[r²SCAN] rutile SnO2 (space group P42/mnm), Ta on Sn's site, charge +1: radial distance R of the 4 nearest O atoms from Ta = 2.00 angstrom, Ta–O bond-stretching force constant (4 nearest O neighbours) = 7.6 eV/Å², 5th to 6th shortest Ta–O interatomic distance = 2.01 angstrom, radial spring constant between tantalum and the 5th to 6th closest oxygen atoms = 6.3 eV/Å²